Computed values

We ran r2SCAN+rVV10 on Ba3Sb (Pnma) and found that its number of 5p electrons per barium atom in filled states is 6.0, its mean energy of the filled barium 5p states measured from the Fermi level is -14.54 eV, its number of 5s electrons per antimony atom in filled states is 1.8, its mean energy of the filled antimony 5s states measured from the Fermi level is -8.85 eV, its number of 5p electrons per antimony atom in filled states is 4.9 and its mean energy of the filled antimony 5p states measured from the Fermi level is -2.11 eV. When V6SiC4 (Cmcm, no. 63) is calculated with r2SCAN, the number of 3d electrons per vanadium atom in filled states is 3.9, the mean energy of the filled vanadium 3d states measured from the Fermi level is -3.12 eV, the number of 3p electrons per silicon atom in filled states is 3.0, the mean energy of the filled silicon 3p states measured from the Fermi level is -3.95 eV, the number of 2p electrons per carbon atom in filled states is 3.3 and the mean energy of the filled carbon 2p states measured from the Fermi level is -4.65 eV.